Simulation summary

Task: estimate the r²SCAN result for tetragonal RuGa2Sn intermetallic (P42/mnm, No. 136).
Answer: E_f -0.2 eV atom⁻¹